compound & space group & system & theory & longest Ge–neighbour distance in the first coordination sphere [Å] & mean ε_trans [%] \\
\hline
ordered Ge0.25Si0.75 & No. 42 & +2% uniaxial deformation along [100] & r²SCAN & 2.432 & -0.402 \\